Relaxed structures from a DFT study of Ru(CO)5 adsorbed on Ru(0001) precovered with 5.0 O per nm²

They can include metastable forms and reference structures, such as a clean host or a free molecule. Learned potentials proposed many of the starting structures, and made any amorphous part.

A slab (C5O13Ru101), relaxed in rev-vdW-DF2 with the first 50 atoms held:
119
Lattice="13.5531 0 0 -6.7765 11.7373 0 0 0 25" pbc="T T F"
Ru 0 1.565 6
Ru 2.711 1.565 6
Ru 5.421 1.565 6
Ru 8.132 1.565 6
Ru 10.842 1.565 6
Ru -1.355 3.912 6
Ru 1.355 3.912 6
Ru 4.066 3.912 6
Ru 6.777 3.912 6
Ru 9.487 3.912 6
Ru -2.711 6.26 6
Ru 0 6.26 6
Ru 2.711 6.26 6
Ru 5.421 6.26 6
Ru 8.132 6.26 6
Ru -4.066 8.607 6
Ru -1.355 8.607 6
Ru 1.355 8.607 6
Ru 4.066 8.607 6
Ru 6.776 8.607 6
Ru -5.421 10.955 6
Ru -2.711 10.955 6
Ru 0 10.955 6
Ru 2.711 10.955 6
Ru 5.421 10.955 6
Ru 1.355 0.782 8.138
Ru 4.066 0.782 8.138
Ru 6.777 0.782 8.138
Ru 9.487 0.782 8.138
Ru 12.198 0.782 8.138
Ru 0 3.13 8.138
Ru 2.711 3.13 8.138
Ru 5.421 3.13 8.138
Ru 8.132 3.13 8.138
Ru 10.843 3.13 8.138
Ru -1.355 5.477 8.138
Ru 1.355 5.477 8.138
Ru 4.066 5.477 8.138
Ru 6.777 5.477 8.138
Ru 9.487 5.477 8.138
Ru -2.711 7.825 8.138
Ru 0 7.825 8.138
Ru 2.711 7.825 8.138
Ru 5.421 7.825 8.138
Ru 8.132 7.825 8.138
Ru -4.066 10.172 8.138
Ru -1.355 10.172 8.138
Ru 1.355 10.172 8.138
Ru 4.066 10.172 8.138
Ru 6.777 10.172 8.138
Ru 10.827 1.569 10.25
Ru 1.359 8.615 10.242
Ru 2.697 10.937 10.246
Ru 5.422 10.966 10.242
Ru -0.006 1.578 10.29
Ru 2.719 1.576 10.298
Ru 5.411 1.574 10.302
Ru 8.147 1.568 10.264
Ru -1.355 3.896 10.254
Ru 1.35 3.895 10.269
Ru 4.069 3.892 10.267
Ru 6.779 3.909 10.275
Ru 9.491 3.896 10.289
Ru -2.705 6.265 10.293
Ru -0.01 6.266 10.295
Ru 2.726 6.265 10.29
Ru 5.43 6.253 10.27
Ru 8.124 6.279 10.264
Ru -4.077 8.62 10.259
Ru -1.342 8.614 10.299
Ru 4.069 8.581 10.273
Ru 6.786 8.595 10.297
Ru -5.396 10.949 10.291
Ru 0.031 10.941 10.293
Ru -2.717 10.954 10.259
Ru 1.347 0.791 12.327
Ru 6.807 0.775 12.318
Ru 6.812 10.182 12.345
Ru 4.078 0.838 12.387
Ru 9.461 0.834 12.447
Ru 12.207 0.798 12.386
Ru -0.001 3.096 12.448
Ru 5.399 3.081 12.438
Ru 8.18 3.097 12.375
Ru 10.794 3.131 12.378
Ru 1.355 5.512 12.371
Ru 4.083 5.532 12.386
Ru 6.783 5.542 12.434
Ru 9.509 5.468 12.37
Ru -1.388 5.585 12.396
Ru -2.621 7.797 12.403
Ru -0.075 7.785 12.395
Ru 2.733 7.771 12.442
Ru 5.395 7.798 12.406
Ru -4.079 10.213 12.437
Ru -1.31 10.204 12.373
Ru 4.087 10.178 12.356
Ru 2.723 3.09 12.461
Ru 8.113 7.845 12.453
Ru 1.357 10.242 12.463
O 6.831 3.867 13.583
O -1.444 3.971 13.582
O 1.349 3.976 13.627
O 4.074 3.997 13.643
O 8.203 6.247 13.65
O -3.99 8.605 13.608
O 1.266 8.563 13.595
O -2.635 11.033 13.615
C 4.107 8.597 13.789
C 5.423 11.16 13.855
C 9.383 1.238 14.45
O 6.365 10.612 14.465
Ru 3.278 11.057 14.7
O 3.983 8.871 14.983
O 9.072 2.135 15.159
C 1.598 10.681 15.523
O 0.629 10.468 16.105
C 4.091 11.61 16.352
O 11.364 0.259 17.309

A slab (C5O13Ru101), relaxed in rev-vdW-DF2 with the first 50 atoms held:
119
Lattice="13.5531 0 0 -6.7765 11.7373 0 0 0 25" pbc="T T F"
Ru 0 1.565 6
Ru 2.711 1.565 6
Ru 5.421 1.565 6
Ru 8.132 1.565 6
Ru 10.842 1.565 6
Ru -1.355 3.912 6
Ru 1.355 3.912 6
Ru 4.066 3.912 6
Ru 6.777 3.912 6
Ru 9.487 3.912 6
Ru -2.711 6.26 6
Ru 0 6.26 6
Ru 2.711 6.26 6
Ru 5.421 6.26 6
Ru 8.132 6.26 6
Ru -4.066 8.607 6
Ru -1.355 8.607 6
Ru 1.355 8.607 6
Ru 4.066 8.607 6
Ru 6.776 8.607 6
Ru -5.421 10.955 6
Ru -2.711 10.955 6
Ru 0 10.955 6
Ru 2.711 10.955 6
Ru 5.421 10.955 6
Ru 1.355 0.782 8.138
Ru 4.066 0.782 8.138
Ru 6.777 0.782 8.138
Ru 9.487 0.782 8.138
Ru 12.198 0.782 8.138
Ru 0 3.13 8.138
Ru 2.711 3.13 8.138
Ru 5.421 3.13 8.138
Ru 8.132 3.13 8.138
Ru 10.843 3.13 8.138
Ru -1.355 5.477 8.138
Ru 1.355 5.477 8.138
Ru 4.066 5.477 8.138
Ru 6.777 5.477 8.138
Ru 9.487 5.477 8.138
Ru -2.711 7.825 8.138
Ru 0 7.825 8.138
Ru 2.711 7.825 8.138
Ru 5.421 7.825 8.138
Ru 8.132 7.825 8.138
Ru -4.066 10.172 8.138
Ru -1.355 10.172 8.138
Ru 1.355 10.172 8.138
Ru 4.066 10.172 8.138
Ru 6.777 10.172 8.138
Ru 2.712 1.564 10.241
Ru -1.358 3.917 10.25
Ru 6.788 3.917 10.25
Ru -0.012 1.571 10.27
Ru 5.438 1.571 10.27
Ru 8.141 1.559 10.257
Ru 10.838 1.559 10.256
Ru 1.361 3.899 10.285
Ru 4.064 3.899 10.285
Ru 9.49 3.884 10.331
Ru -2.696 6.268 10.292
Ru -0.005 6.257 10.296
Ru 2.714 6.278 10.265
Ru 5.431 6.255 10.296
Ru 8.122 6.268 10.293
Ru -4.062 8.636 10.272
Ru -1.363 8.595 10.295
Ru 1.372 8.593 10.264
Ru 4.053 8.593 10.264
Ru 6.789 8.595 10.296
Ru -5.395 10.956 10.272
Ru -2.73 10.953 10.27
Ru 0.012 10.953 10.271
Ru 2.715 10.963 10.306
Ru 5.414 10.952 10.27
Ru 9.49 5.441 12.328
Ru -1.314 10.186 12.345
Ru 6.742 10.188 12.344
Ru 6.779 0.742 12.362
Ru 9.492 0.721 12.443
Ru 12.204 0.739 12.361
Ru 1.285 0.833 12.367
Ru 4.142 0.833 12.367
Ru 2.714 3.042 12.375
Ru 0.059 3.143 12.368
Ru 5.369 3.142 12.366
Ru 1.367 5.434 12.372
Ru 4.06 5.432 12.373
Ru -1.346 5.565 12.4
Ru 6.774 5.566 12.399
Ru -2.647 7.751 12.408
Ru -0.084 7.798 12.399
Ru 5.51 7.796 12.4
Ru 8.075 7.752 12.41
Ru 1.34 10.193 12.364
Ru 4.087 10.195 12.366
Ru 8.148 3.14 12.451
Ru 10.834 3.141 12.45
Ru 2.713 7.814 12.491
Ru -4.062 10.201 12.565
O 8.067 1.501 13.648
O 10.919 1.5 13.647
O -1.269 3.992 13.594
O 6.695 3.992 13.592
O 2.715 6.117 13.648
O -4.063 8.421 13.622
O 1.213 8.672 13.617
O 4.213 8.672 13.617
C -5.554 11.084 13.86
C -2.569 11.087 13.858
O -1.665 10.497 14.49
O 7.093 10.493 14.488
Ru 2.711 0.777 14.712
C 1.315 1.924 15.369
C 4.102 1.934 15.364
O 0.512 2.569 15.879
O 4.901 2.583 15.874
C -4.061 11.432 16.298
O -4.061 10.777 17.237

A slab (C5O13Ru101), relaxed in rev-vdW-DF2 with the first 50 atoms held:
119
Lattice="13.5531 0 0 -6.7765 11.7373 0 0 0 25" pbc="T T F"
Ru 0 1.565 6
Ru 2.711 1.565 6
Ru 5.421 1.565 6
Ru 8.132 1.565 6
Ru 10.842 1.565 6
Ru -1.355 3.912 6
Ru 1.355 3.912 6
Ru 4.066 3.912 6
Ru 6.777 3.912 6
Ru 9.487 3.912 6
Ru -2.711 6.26 6
Ru 0 6.26 6
Ru 2.711 6.26 6
Ru 5.421 6.26 6
Ru 8.132 6.26 6
Ru -4.066 8.607 6
Ru -1.355 8.607 6
Ru 1.355 8.607 6
Ru 4.066 8.607 6
Ru 6.776 8.607 6
Ru -5.421 10.955 6
Ru -2.711 10.955 6
Ru 0 10.955 6
Ru 2.711 10.955 6
Ru 5.421 10.955 6
Ru 1.355 0.782 8.138
Ru 4.066 0.782 8.138
Ru 6.777 0.782 8.138
Ru 9.487 0.782 8.138
Ru 12.198 0.782 8.138
Ru 0 3.13 8.138
Ru 2.711 3.13 8.138
Ru 5.421 3.13 8.138
Ru 8.132 3.13 8.138
Ru 10.843 3.13 8.138
Ru -1.355 5.477 8.138
Ru 1.355 5.477 8.138
Ru 4.066 5.477 8.138
Ru 6.777 5.477 8.138
Ru 9.487 5.477 8.138
Ru -2.711 7.825 8.138
Ru 0 7.825 8.138
Ru 2.711 7.825 8.138
Ru 5.421 7.825 8.138
Ru 8.132 7.825 8.138
Ru -4.066 10.172 8.138
Ru -1.355 10.172 8.138
Ru 1.355 10.172 8.138
Ru 4.066 10.172 8.138
Ru 6.777 10.172 8.138
Ru 10.833 1.57 10.246
Ru 8.128 6.279 10.25
Ru 1.354 8.613 10.244
Ru 2.695 10.933 10.235
Ru 5.422 10.965 10.244
Ru -0.003 1.574 10.297
Ru 2.723 1.569 10.327
Ru 5.418 1.57 10.265
Ru 8.138 1.558 10.259
Ru -1.356 3.893 10.251
Ru 1.35 3.897 10.265
Ru 4.077 3.9 10.263
Ru 6.776 3.911 10.312
Ru 9.499 3.908 10.281
Ru -2.714 6.254 10.297
Ru -0.009 6.262 10.295
Ru 2.73 6.265 10.293
Ru 5.422 6.259 10.252
Ru -4.081 8.614 10.261
Ru -1.348 8.601 10.298
Ru 4.068 8.581 10.274
Ru 6.783 8.597 10.303
Ru -5.398 10.949 10.294
Ru 0.031 10.949 10.301
Ru -2.72 10.958 10.271
Ru 1.36 0.786 12.345
Ru 8.157 3.119 12.331
Ru 4.048 0.789 12.447
Ru 6.834 0.774 12.371
Ru 9.464 0.823 12.402
Ru 12.205 0.799 12.388
Ru 10.812 3.129 12.371
Ru 5.464 3.172 12.428
Ru 9.488 5.438 12.368
Ru 1.36 5.507 12.375
Ru 4.105 5.526 12.385
Ru 6.746 5.474 12.375
Ru -1.391 5.576 12.398
Ru -2.631 7.78 12.405
Ru -0.081 7.778 12.393
Ru 2.723 7.775 12.446
Ru 5.385 7.811 12.409
Ru 8.096 7.832 12.445
Ru -4.085 10.197 12.447
Ru -1.324 10.169 12.376
Ru 4.079 10.187 12.359
Ru 6.806 10.18 12.351
Ru 0.015 3.096 12.452
Ru 2.695 3.116 12.451
Ru 1.347 10.252 12.454
O 5.526 1.558 13.624
O -1.437 3.962 13.584
O 4.09 4.001 13.637
O 8.113 6.17 13.609
O -4.014 8.572 13.608
O 1.256 8.568 13.59
O -2.655 10.925 13.645
O 1.344 3.991 13.654
C 4.092 8.632 13.79
C 5.417 11.181 13.868
C 9.273 1.266 14.367
O 6.343 10.62 14.483
Ru 3.254 11.139 14.694
O 8.841 2.186 14.991
O 3.972 8.911 14.982
C 1.575 10.705 15.491
O 0.613 10.454 16.066
C 4.014 11.735 16.355
O 11.241 0.416 17.322

A slab (C5O13Ru101), relaxed in rev-vdW-DF2 with the first 50 atoms held:
119
Lattice="13.5531 0 0 -6.7765 11.7373 0 0 0 25" pbc="T T F"
Ru 0 1.565 6
Ru 2.711 1.565 6
Ru 5.421 1.565 6
Ru 8.132 1.565 6
Ru 10.842 1.565 6
Ru -1.355 3.912 6
Ru 1.355 3.912 6
Ru 4.066 3.912 6
Ru 6.777 3.912 6
Ru 9.487 3.912 6
Ru -2.711 6.26 6
Ru 0 6.26 6
Ru 2.711 6.26 6
Ru 5.421 6.26 6
Ru 8.132 6.26 6
Ru -4.066 8.607 6
Ru -1.355 8.607 6
Ru 1.355 8.607 6
Ru 4.066 8.607 6
Ru 6.776 8.607 6
Ru -5.421 10.955 6
Ru -2.711 10.955 6
Ru 0 10.955 6
Ru 2.711 10.955 6
Ru 5.421 10.955 6
Ru 1.355 0.782 8.138
Ru 4.066 0.782 8.138
Ru 6.777 0.782 8.138
Ru 9.487 0.782 8.138
Ru 12.198 0.782 8.138
Ru 0 3.13 8.138
Ru 2.711 3.13 8.138
Ru 5.421 3.13 8.138
Ru 8.132 3.13 8.138
Ru 10.843 3.13 8.138
Ru -1.355 5.477 8.138
Ru 1.355 5.477 8.138
Ru 4.066 5.477 8.138
Ru 6.777 5.477 8.138
Ru 9.487 5.477 8.138
Ru -2.711 7.825 8.138
Ru 0 7.825 8.138
Ru 2.711 7.825 8.138
Ru 5.421 7.825 8.138
Ru 8.132 7.825 8.138
Ru -4.066 10.172 8.138
Ru -1.355 10.172 8.138
Ru 1.355 10.172 8.138
Ru 4.066 10.172 8.138
Ru 6.777 10.172 8.138
Ru 1.366 3.923 10.247
Ru -0.003 6.24 10.248
Ru 5.428 6.264 10.25
Ru 1.348 8.569 10.237
Ru -2.718 10.956 10.236
Ru -0.033 10.953 10.238
Ru 2.73 10.963 10.237
Ru 5.428 10.96 10.229
Ru -0.005 1.567 10.3
Ru 2.729 1.575 10.306
Ru 5.419 1.566 10.297
Ru 8.15 1.583 10.265
Ru 10.842 1.55 10.282
Ru -1.352 3.924 10.317
Ru 4.073 3.909 10.312
Ru 6.788 3.918 10.256
Ru 9.48 3.914 10.283
Ru -2.7 6.25 10.252
Ru 8.128 6.245 10.3
Ru 2.694 6.251 10.312
Ru -4.059 8.631 10.287
Ru -1.352 8.607 10.305
Ru 4.086 8.645 10.3
Ru 6.767 8.629 10.284
Ru -5.424 10.941 10.271
Ru 1.306 10.162 12.246
Ru 10.87 3.104 12.347
Ru 8.123 7.846 12.32
Ru 1.358 0.813 12.374
Ru 9.462 0.835 12.426
Ru 4.08 0.863 12.409
Ru 12.193 0.879 12.398
Ru -0.053 3.07 12.395
Ru 2.787 3.087 12.404
Ru 5.349 3.08 12.409
Ru 8.18 3.134 12.385
Ru 1.383 5.493 12.445
Ru 4.01 5.481 12.38
Ru 6.819 5.517 12.444
Ru 9.456 5.474 12.377
Ru 2.73 7.834 12.357
Ru 5.438 7.839 12.368
Ru -2.768 7.852 12.376
Ru -1.319 10.134 12.434
Ru 6.802 0.791 12.482
Ru -1.37 5.481 12.45
Ru 0.019 7.887 12.461
Ru -4.047 10.118 12.45
Ru 6.762 10.117 12.454
Ru 4.009 10.159 12.504
O 1.366 3.795 13.592
O 6.782 3.864 13.584
O -2.826 6.308 13.626
O 5.348 6.3 13.609
O -5.415 11.012 13.609
O -2.683 11.024 13.622
O 5.429 11.06 13.609
O 0.018 6.286 13.665
C 0.066 9.481 13.835
C 3.058 9.419 14.168
C 6.49 1.009 14.347
C 9.845 1.033 14.443
O 2.976 8.264 14.574
Ru 2.01 11.029 14.61
O 0.306 9.7 15.029
O 10.329 1.87 15.13
O 6.21 1.212 15.453
C 2.498 11.108 16.473
O 2.857 11.099 17.563

A slab (C5O13Ru101), relaxed in rev-vdW-DF2 with the first 50 atoms held:
119
Lattice="13.5531 0 0 -6.7765 11.7373 0 0 0 25" pbc="T T F"
Ru 0 1.565 6
Ru 2.711 1.565 6
Ru 5.421 1.565 6
Ru 8.132 1.565 6
Ru 10.842 1.565 6
Ru -1.355 3.912 6
Ru 1.355 3.912 6
Ru 4.066 3.912 6
Ru 6.777 3.912 6
Ru 9.487 3.912 6
Ru -2.711 6.26 6
Ru 0 6.26 6
Ru 2.711 6.26 6
Ru 5.421 6.26 6
Ru 8.132 6.26 6
Ru -4.066 8.607 6
Ru -1.355 8.607 6
Ru 1.355 8.607 6
Ru 4.066 8.607 6
Ru 6.776 8.607 6
Ru -5.421 10.955 6
Ru -2.711 10.955 6
Ru 0 10.955 6
Ru 2.711 10.955 6
Ru 5.421 10.955 6
Ru 1.355 0.782 8.138
Ru 4.066 0.782 8.138
Ru 6.777 0.782 8.138
Ru 9.487 0.782 8.138
Ru 12.198 0.782 8.138
Ru 0 3.13 8.138
Ru 2.711 3.13 8.138
Ru 5.421 3.13 8.138
Ru 8.132 3.13 8.138
Ru 10.843 3.13 8.138
Ru -1.355 5.477 8.138
Ru 1.355 5.477 8.138
Ru 4.066 5.477 8.138
Ru 6.777 5.477 8.138
Ru 9.487 5.477 8.138
Ru -2.711 7.825 8.138
Ru 0 7.825 8.138
Ru 2.711 7.825 8.138
Ru 5.421 7.825 8.138
Ru 8.132 7.825 8.138
Ru -4.066 10.172 8.138
Ru -1.355 10.172 8.138
Ru 1.355 10.172 8.138
Ru 4.066 10.172 8.138
Ru 6.777 10.172 8.138
Ru 5.412 1.55 10.25
Ru 8.13 1.575 10.211
Ru -4.063 8.609 10.244
Ru 0.002 1.552 10.257
Ru 2.707 1.562 10.255
Ru 10.861 1.551 10.278
Ru -1.343 3.921 10.286
Ru 1.361 3.911 10.323
Ru 4.058 3.932 10.285
Ru 6.797 3.931 10.261
Ru 9.473 3.897 10.273
Ru 5.427 6.249 10.254
Ru -2.709 6.258 10.288
Ru 0.006 6.258 10.261
Ru 2.719 6.255 10.278
Ru 8.128 6.256 10.269
Ru -1.345 8.596 10.274
Ru 1.351 8.604 10.257
Ru 4.068 8.602 10.322
Ru 6.789 8.591 10.3
Ru -5.421 10.959 10.298
Ru -2.728 10.962 10.261
Ru 0.004 10.964 10.263
Ru 2.715 10.957 10.276
Ru 5.423 10.958 10.274
Ru 10.842 3.185 12.342
Ru 6.756 10.136 12.331
Ru 1.385 0.736 12.44
Ru 9.533 0.741 12.401
Ru 12.182 0.747 12.372
Ru 4.072 0.764 12.366
Ru 6.777 0.781 12.367
Ru 5.466 3.124 12.406
Ru 8.161 3.063 12.426
Ru -0.012 3.17 12.381
Ru 2.751 3.178 12.399
Ru 4.065 5.448 12.445
Ru 9.553 5.447 12.377
Ru -1.414 5.459 12.377
Ru 6.792 5.465 12.425
Ru -2.654 7.856 12.373
Ru 5.436 7.896 12.406
Ru 8.15 7.865 12.444
Ru 1.345 10.134 12.366
Ru -4.058 10.194 12.375
Ru -1.348 10.221 12.386
Ru 4.128 10.167 12.377
Ru 1.362 5.395 12.463
Ru 2.717 7.847 12.461
Ru -0.056 7.855 12.459
O -0.069 1.583 13.585
O 2.791 1.607 13.624
O -0.108 6.189 13.632
O 8.227 6.213 13.608
O 5.439 6.343 13.623
O -3.975 8.678 13.632
O 2.72 6.225 13.674
O 1.359 8.662 13.686
C -0.407 11.163 13.867
C 9.306 2.749 14.134
C 5.956 2.752 14.179
C 2.845 11.639 14.223
O 10.348 3.299 14.505
Ru 8.197 1.238 14.707
O 3.533 10.764 14.699
O -0.132 11.249 15.05
O 6.284 2.512 15.293
C 8.914 1.278 16.488
O 9.417 1.323 17.519

A slab (C5O13Ru101), relaxed in rev-vdW-DF2 with the first 50 atoms held:
119
Lattice="13.5531 0 0 -6.7765 11.7373 0 0 0 25" pbc="T T F"
Ru 0 1.565 6
Ru 2.711 1.565 6
Ru 5.421 1.565 6
Ru 8.132 1.565 6
Ru 10.842 1.565 6
Ru -1.355 3.912 6
Ru 1.355 3.912 6
Ru 4.066 3.912 6
Ru 6.777 3.912 6
Ru 9.487 3.912 6
Ru -2.711 6.26 6
Ru 0 6.26 6
Ru 2.711 6.26 6
Ru 5.421 6.26 6
Ru 8.132 6.26 6
Ru -4.066 8.607 6
Ru -1.355 8.607 6
Ru 1.355 8.607 6
Ru 4.066 8.607 6
Ru 6.776 8.607 6
Ru -5.421 10.955 6
Ru -2.711 10.955 6
Ru 0 10.955 6
Ru 2.711 10.955 6
Ru 5.421 10.955 6
Ru 1.355 0.782 8.138
Ru 4.066 0.782 8.138
Ru 6.777 0.782 8.138
Ru 9.487 0.782 8.138
Ru 12.198 0.782 8.138
Ru 0 3.13 8.138
Ru 2.711 3.13 8.138
Ru 5.421 3.13 8.138
Ru 8.132 3.13 8.138
Ru 10.843 3.13 8.138
Ru -1.355 5.477 8.138
Ru 1.355 5.477 8.138
Ru 4.066 5.477 8.138
Ru 6.777 5.477 8.138
Ru 9.487 5.477 8.138
Ru -2.711 7.825 8.138
Ru 0 7.825 8.138
Ru 2.711 7.825 8.138
Ru 5.421 7.825 8.138
Ru 8.132 7.825 8.138
Ru -4.066 10.172 8.138
Ru -1.355 10.172 8.138
Ru 1.355 10.172 8.138
Ru 4.066 10.172 8.138
Ru 6.777 10.172 8.138
Ru 5.414 1.554 10.249
Ru 8.129 1.579 10.211
Ru 0.009 1.55 10.274
Ru 2.696 1.564 10.272
Ru 10.851 1.551 10.27
Ru -1.337 3.919 10.289
Ru 1.357 3.905 10.298
Ru 4.059 3.935 10.284
Ru 6.793 3.929 10.257
Ru 9.466 3.913 10.295
Ru -2.713 6.249 10.251
Ru 5.424 6.247 10.257
Ru 8.134 6.242 10.271
Ru 0.003 6.253 10.301
Ru 2.728 6.258 10.269
Ru -4.047 8.608 10.297
Ru -1.36 8.597 10.26
Ru 1.357 8.613 10.252
Ru 4.061 8.605 10.316
Ru 6.771 8.611 10.295
Ru 5.433 10.949 10.281
Ru -5.422 10.959 10.265
Ru -2.719 10.956 10.266
Ru 0.008 10.964 10.275
Ru 2.712 10.96 10.277
Ru 10.836 3.15 12.329
Ru 9.525 0.74 12.392
Ru 4.094 0.785 12.368
Ru 6.758 0.774 12.368
Ru 12.165 0.775 12.364
Ru 5.458 3.124 12.411
Ru 8.168 3.073 12.435
Ru -0.022 3.219 12.403
Ru 2.755 3.154 12.381
Ru 1.294 5.405 12.402
Ru 4.072 5.438 12.429
Ru -1.253 5.451 12.388
Ru 6.792 5.471 12.439
Ru 9.47 5.463 12.411
Ru -0.026 7.842 12.373
Ru 2.704 7.834 12.435
Ru -2.662 7.926 12.396
Ru 5.41 7.901 12.401
Ru 8.14 7.86 12.381
Ru -4.016 10.088 12.396
Ru 6.733 10.091 12.398
Ru -1.422 10.188 12.408
Ru 1.346 10.162 12.384
Ru 4.135 10.177 12.38
Ru 1.364 0.788 12.484
O -2.604 6.294 13.543
O -0.142 1.647 13.607
O 2.834 1.625 13.64
O 2.637 6.175 13.618
O 5.415 6.34 13.618
O 8.154 6.333 13.64
O 1.304 8.622 13.637
O -5.422 10.786 13.604
C -0.473 11.187 13.865
C 9.322 2.712 14.132
C 5.979 2.76 14.176
C 2.833 11.617 14.213
O 10.379 3.241 14.49
Ru 8.203 1.206 14.709
O 3.543 10.739 14.662
O -0.199 11.264 15.049
O 6.305 2.52 15.291
C 8.903 1.227 16.496
O 9.395 1.251 17.533
